According to HSEsol, a neutral interstitial O atom (O$_\text{i}$) in Sr$_4$Mg$_3$ in P6/mmm (calculated in a cell of 42 atoms) has an average DOS within approximately ±0.4 eV of the Fermi level of 0.826 states/eV per atom.

According to MACE-MPA-0 (machine-learned potential), CaZnSbH in R-3m has an atomic volume of 20.9 Å3/atom.

At the HSEsol level, a (001) film of Co2Ni (about 10 Å thick ({100} on the underlying cubic axes), with Fe for the outermost Co) (remark: doubtful) shows a spin polarisation in the vicinity of the Fermi level of -19.14 %.

According to DFT-PBEsol, a Zr$_4$In$_2$N(101) slab in I4$_1$/amd (d$_{slab}$ = 8.7 Å) has a surface energy σ of 1.83 J/m^2.

According to sX-LDA, a Ga$_5$As$_4$Sb(100) slab in I-4 (d$_{slab}$ = 9.1 Å) has a CBM depth below vacuum of 3.80 eV.

At the SCAN+rVV10 level, P substituting for N in AgH3NBr in P21/m (1 in 12) (remark: doubtful: it includes the strain energy of another functional's geometry) shows a substitution energy E$_{sub}$ of 1.43 eV.

At the r2SCAN+D3(BJ)-ATM level, a neutral interstitial O atom (O$_\text{i}$) in Pt$_5$S$_5$Se$_4$Te in P3m1 (45-atom simulation cell, with respect to the elemental phases) shows an E$_f$ of -1.04 eV.

At the DFT-HSE06 level, a neutral O vacancy (site 5 of 5) in Lu2Si2O7 in P21/m (44-atom cell) shows an average outward relaxation of the first-neighbor shell around the defect of -0.158 Å and a maximum change in position of a host atom of 0.160 Å.

According to DFT-PBEsol, a W$_7$Mo$_5$(100) slab in C2/m (d$_{slab}$ = 13.3 Å) has an average DOS within approximately ±0.2 eV of the Fermi level of 0.677 states/eV per atom.

According to DFT-PBEsol, a La-for-Hf substitution (LaHf) (12-fold site) in Hf$_5$Te$_4$ in I4/m (1-in-15 replacement) has an average DOS within approximately ±0.4 eV of the Fermi level of 0.591 states/eV per atom.

According to DFT-HSE06, a BaIrPtGa$_2$(100) slab in P4/nmm (d$_{slab}$ = 10.9 Å) has a vacuum work function of 3.37 eV.

According to HISS, a Ga$_3$Al$_2$P$_5$(100) slab in C2 (d$_{slab}$ = 17.2 Å) has a calculated energy band gap of 2.17 eV.